{"formula": "monoclinic BaMg3P4O14", "sg": "P2_1/c", "xc": "r²SCAN", "vibrational free energy at 50 K [meV per atom]": 93, "vibrational free energy at 100 K [meV per atom]": 92, "vibrational free energy at 200 K [meV per atom]": 85, "vibrational free energy at 298 K [meV per atom]": 72, "vibrational free energy at 600 K [meV per atom]": 2, "vibrational free energy at 1000 K [meV per atom]": -143}
{"formula": "monoclinic InSr2F7", "sg": "P2_1/c", "case": "electron transport", "xc": "r2SCAN with spin–orbit coupling", "900 K Seebeck coefficient when doped to 1e+18 carriers per cubic centimeter [μV K⁻¹]": -571, "900 K Seebeck coefficient when doped to 1e+19 carriers per cubic centimeter [μV K⁻¹]": -374, "900 K Seebeck coefficient when doped to 1e+20 carriers per cubic centimeter [μV K⁻¹]": -188}
{"formula": "monoclinic LiSO3F", "sg": "C2/m", "xc": "r2SCAN+rVV10", "phonon cutoff frequency [cm-1]": 1413, "highest Γ-point LO phonon wavenumber [cm-1]": 1413, "first moment of the normalized phonon density of states [cm-1]": 495, "TD derived from the average phonon frequency [K]": 950, "widest phononic band gap [cm-1]": 252, "ZPE [meV per atom]": 92.1}
{"formula": "Ba2In2O5", "sg": "Pmm2", "xc": "r²SCAN", "vibrational free energy at 50 K [meV per atom]": 46, "vibrational free energy at 100 K [meV per atom]": 43, "vibrational free energy at 200 K [meV per atom]": 27, "vibrational free energy at 298 K [meV per atom]": 2, "vibrational free energy at 600 K [meV per atom]": -114, "vibrational free energy at 1000 K [meV per atom]": -325}